Simulation summary

Q: What does HSE06 give for Mo2WNbTa2 [Cmmm]?
A: The DOS near EF (about ±0.2 eV) is 0.601 states/eV per atom.

Task: estimate the PET-OMat-S (machine-learned potential) result for CoCuAl2 [Fm-3m].
Answer: vL (polycrystal) 6.195 km/s, transverse wave speed cT in a polycrystalline solid 3.221 km/s and ΘD (elastic) 463.6 K

Q: What does AM05 give for ordered SnS0.6Se0.4 [R-3m] (remark: doubtful: it includes the strain energy of another functional's geometry)?
A: The formation energy from the elements is -0.39 eV per atom.

Q: What does r2SCAN give for TlCdCsCl6 [P312] (biaxially strained by +1.5% in the (0001) plane, cell otherwise fixed)?
A: The strain energy is 2.132 meV atom⁻¹ and the average in-plane stress (σxx + σyy)/2 (tensile > 0) is 0.639 GPa.

Q: What does PET-OMat-S (machine-learned potential) give for AlIn2N2As [P3m1] (lattice fixed to that of In2AlN2P)?
A: The softest optical mode frequency at q = 0 (negative if unstable) is 18.51 cm⁻¹.

Task: estimate the PBEsol result for Si3Ge7 [R3m] (+2% biaxial strain in the (0001) plane) (remark: without LO-TO splitting).
Answer: highest-frequency Γ mode without LO–TO splitting 442 cm⁻¹

Task: estimate the PBEsol result for ordered Al0.75In0.25Se [Pm-3m] (uniaxial [110] strain of -0.8%).
Answer: ρ 5.047 g/cm3, mean distance to the closest neighbouring atom 2.758 angstrom, shortest Al–neighbor distance in the first coordination shell 2.758 angstrom, largest Al–ligand distance in the first coordination shell 2.767 angstrom and strain averaged over the two transverse directions 0.318 %

Task: estimate the SevenNet-l3i5 (machine-learned potential) result for Li6AsO5I [F-43m].
Answer: bulk modulus K 54 GPa

Q: What does PBEsol give for wurtzite-stannite Cu2MgSiSe4 (+2.4% strain along the [010] axis, no transverse cell relaxation) (remark: doubtful)?
A: The direction-averaged optical dielectric constant is 8.489 and the long-wavelength index of refraction (isotropic average) is 2.913.

Task: estimate the MACE-MPA-0 (machine-learned potential) result for ordered Zn2Si0.5Ge0.5O4 [F-43m].
Answer: bulk modulus K 169 GPa

Task: estimate the SevenNet-l3i5 (machine-learned potential) result for PdNi5Hf3Mg3 [Cmm2].
Answer: volume 16.1 Å³ per atom

As measured, unstrained TiN (Fm-3m) has a resistivity of 22 μΩ cm (298 K).
Q: What does PBEsol give for titanium nitride ((001) biaxial strain, ε = +1.5%)?
A: The electrical resistivity at 300 K is 16.3 uOhm cm.